Compound, Space group, Theory, Result
BaLa2Se4, No. 63, r2SCAN+rVV10, nearest neighbours (La–Se) 2.90 Å; nearest neighbours (Ba–Se) 3.18 Å
BaAlOsO6, P312, r2SCAN, mean Bader charge (Ba) 1.72 e; mean Bader charge (Al) 2.59 e; mean Bader charge (Os) 2.76 e; mean Bader charge (O) -1.18 e
N4TaY3, No. 65, r2SCAN, shear modulus 151 GPa; Young's modulus 366 GPa; Poisson ratio 0.21; density 7.90 g/cm³; hydrostatic bulk modulus 209 GPa; universal anisotropy index 0.06
CsORbSSeSi, No. 12, r2SCAN+rVV10, quadrupole coupling size (Rb) 13.3 MHz; highest NQR line (Rb) 6.67 MHz; field gradient Vzz (Si) 3.23 ×10²¹ V/m²; field gradient's asymmetry (Si) 0.37; field gradient Vzz (O) 6.57 ×10²¹ V/m²; field gradient's asymmetry (O) 0.79
OZn2Zr4, No. 12, r2SCAN, volume 18 Å³/atom
S3Sn2Sr, No. 14, r2SCAN+rVV10, electron density of states mass 0.82 m_e; effective density of conduction states at 300 K 1.9e+19 per cm³; distance to the next conduction band 0.00 eV; hole mass 0.31 m_e; hole density of states mass 0.29 m_e; effective density of valence states at 300 K 4e+18 per cm³
IrMgPtZr, No. 119, r2SCAN, interband ε2 (0.5 eV) 32; interband ε2 (0.75 eV) 36; interband ε2 (1 eV) 32; interband ε2 (1.25 eV) 28; interband ε2 (1.5 eV) 28; interband ε2 (2 eV) 18
Gd2WO6, P2/c, r2SCAN, "electrons per atom (filled shells, O 2p) 4.8; band centre from the valence band top (filled shells, O 2p) -2.19 eV"
InIr4Sn6, No. 121, r2SCAN, energy of formation -0.2 eV/atom
C8HN4O2Rb, No. 14, r2SCAN+rVV10, mean Bader charge (Rb) 0.91 e; mean Bader charge (C) 0.78 e; mean Bader charge (O) -1.22 e; mean Bader charge (N) -1.30 e; mean Bader charge (H) 0.51 e
CaFePZn, No. 129, r2SCAN, mean field temperature 641 K; Curie Weiss temperature -659 K; magnon bandwidth 408 meV; fastest magnon speed 92 km/s
Mg2Ni, Fddd, r2SCAN, mean Bader charge (Mg) 1.39 e; mean Bader charge (Ni) -2.78 e
C4H12N14O2, No. 14, r2SCAN+rVV10, electron mass (at 3° from a) 8.6 m_e; electron mass (at 3° from the normal to the ab plane) 46 m_e
Sc3HfTi2N6, C2/m, r2SCAN, states at Fermi level with spin-orbit coupling 0.31 per eV per atom; cohesive energy with spin-orbit coupling 6.75 eV/atom
LiSSeV, No. 186, r2SCAN, electron mass (in the ab plane) 1.7 m_e; electron mass (along c) 23 m_e
La2IrGe3, P6/mmm, r2SCAN, interband ε2 (3 eV) 12; interband ε2 (5 eV) 9.6